Interstitial Cu at the Al core of the perfect 60° dislocation in AlAs (F-43m) (Burgers vector 1/2⟨110⟩, line along ⟨110⟩, glide plane (111), core structure: glide set, with a 5/7 ring and a single period, one defect per 16.1 Å of line) was studied in r2SCAN (remark: not checked against measurements), where its Fermi level above the bulk VBM at which the defect in the bulk changes between charge states +1 and -1 equals 1.80 eV.
Se on O's site in bixbyite In2O3 (Ia-3) (charge +4, Se relaxed off the site, like an interstitial beside a vacancy) was studied in r2SCAN, where its Se self-force constant along the softest principal axis equals 8.6 eV/Å², its on-site force constant of Se along the intermediate principal axis equals 23.4 eV/Å² and its on-site force constant of Se along the stiffest direction equals 28.8 eV/Å².
Within DD-PBE0 on HSE06 geometries, F incorporated on the O sublattice neighboring F incorporated on the O sublattice in theta-Al2O3 (C2/m) (charge -1, spin 1/2, on the O site with 3 Al at a mean 1.83 Å and the O site with 3 Al at a mean 1.79 Å, about C1 symmetry, nucleus: Al with 2 O at 1.83 to 1.87 Å, 1 F at 1.98 Å and 1 Al at 2.46 Å, with the most spin) is found to have an atomic spin population (Voronoi partitioning) of 0.272 electrons.
hcp-Ru STGB (11-22)[1-100] with Hf solute (one segregated atom for every 0.95 nm² of boundary) was studied in r2SCAN (remark: this method missed its lab check), where its E_seg at the most favorable segregation site, relative to a substitutional site in bulk Ru (negative if bound) equals -0.54 eV.
Within DD-r2SCAN, a Si-on-N antisite defect neighboring B incorporated on the Si sublattice in β-Si3N4 (3-fold Si-coordinated N site, mean distance 1.73 Å, total magnetic moment 0 μB for q = 0 and 1 μB for q = -1) (remark: the same atoms are lower as another defect; one charge is never the lowest (negative U); such barriers missed their lab check, and real ones can be far lower) is found to have a ΔEb for e⁻ capture (Marcus), initial charge state 0 of 0.13 eV.
A H interstitial defect neighboring Na incorporated on the Mg sublattice in MgO (Fm-3m) (charge -1, spin 1/2, about C3v symmetry, nucleus: Mg with 1 H at 1.86 Å and 6 O at 2.09 to 2.19 Å, 1.86 Å from the atom with the most spin, mean of 3 alike) was studied in HSE06 (remark: this charge is never the stable one; the isotropic part lacks core polarization), where its principal value of A(²⁵Mg) with the lowest magnitude equals 0.49 MHz, its ²⁵Mg HFC principal component Aii (middle in magnitude) equals 2.99 MHz and its magnesium-25 hyperfine interaction along the principal axis of strongest coupling equals 2.99 MHz.
the reduction half-reaction of [CeF3(H2O)5]⁺ in aqueous solution, [CeF3(H2O)5]⁺ + e⁻ → [CeF3(H2O)4] + H2O was studied in PBE0-D3(BJ)/SMD//B3LYP-D4 with 12 explicit outer waters (remark: the method's mean absolute error on like measurements is 0.19 V), where its standard half-cell reduction potential versus SHE equals 1.43 V.
An ordered monolayer of the sulfonic acid C8H18O3S (R-SO3H → RSO3* + H*, R = octyl, H* on a surface anion) on bare β-Ga2O3(010) (1.46 molecules per nm², 1 per cell) was studied in optB88-vdW on rev-vdW-DF2 geometries (remark: this kind of calculation missed its lab check; such changes were mostly too negative), where its Φ_coated − Φ_uncoated (step in E_vac at zero band bending) equals -0.75 eV.